Computed values

C₃Mo₃Ta₂V [P3m1] by r²SCAN+D3(BJ) => formation energy per atom -0.4 eV atom⁻¹
Al₃AsSb₂ [P6₃mc] by DFT-LDA (remark: doubtful: it includes the strain energy of another functional's geometry) => formation energy per atom -0.2 eV atom⁻¹
HgSeTe₃Zn₃ [P3m1] by HSE06 hybrid DFT => formation energy per atom -0.5 eV atom⁻¹
WTaSi2 [P-6m2] by r2SCAN meta-GGA => formation energy per atom -0.1 eV atom⁻¹
LiNaO [F4̄3m] by SOGGA => formation energy per atom -1.4 eV atom⁻¹
YLuSbTe [C2/m] by r2SCAN meta-GGA => formation energy per atom -1.4 eV atom⁻¹
AuCaGe [P6₃/mmc] by DFT (PBEsol) => formation energy per atom -0.7 eV atom⁻¹
BaRb₂Sn₂Te₄ [C2/m] by r2SCAN meta-GGA => formation energy per atom -1.0 eV atom⁻¹
Cs3Na3H4F2 [Amm2] by r²SCAN+D3(BJ)-ATM => formation energy per atom -1.0 eV atom⁻¹
Al₄GePt [P4/mmm] by mBEEF => formation energy per atom -0.5 eV atom⁻¹
FrO₂Pd [Cmcm] by HSE06 hybrid DFT => formation energy per atom -0.7 eV atom⁻¹
AgAlSTe [I212121] by PET-MAD-S 1.6 (machine-learned potential) => formation energy per atom -0.7 eV atom⁻¹
Mg₂N₂Ni [Fmmm] by r²SCAN+rVV10 => formation energy per atom -0.6 eV atom⁻¹
Y3AuAg2 [P-3m1] by BEEF-vdW => formation energy per atom -0.5 eV atom⁻¹
GePbSi [C2/m] by r2SCAN meta-GGA => formation energy per atom 0.2 eV atom⁻¹
Pd₅RuSi₄Ta₂ [I4/mmm] by PET-MAD-S 1.6 (machine-learned potential) => formation energy per atom -0.3 eV atom⁻¹
Hf4ZnC2P [P-6m2] by HSE06 hybrid DFT => formation energy per atom -0.9 eV atom⁻¹
AgCdZr [P6₃/mmc] by PET-MAD-S 1.6 (machine-learned potential) => formation energy per atom -0.1 eV atom⁻¹
BaCa2Ag [P4/mmm] by HSE06 hybrid DFT => formation energy per atom -0.1 eV atom⁻¹
At₄La₄Se₃Te [Cm] by HSE06+D3(BJ) => formation energy per atom -2.0 eV atom⁻¹
CCuNTe [R3m] by vdW-DF-cx => formation energy per atom 0.5 eV atom⁻¹
VTa2NbC4 [Pmmm] by HSE06 hybrid DFT (remark: doubtful: it includes the strain energy of another functional's geometry) => formation energy per atom -0.7 eV atom⁻¹
AsBi3P2 [Cm] by r²SCAN+D3(BJ) => formation energy per atom 0.1 eV atom⁻¹
CsZn4P3 [P4/mmm] by PBEsol+D3(BJ) => formation energy per atom -0.3 eV atom⁻¹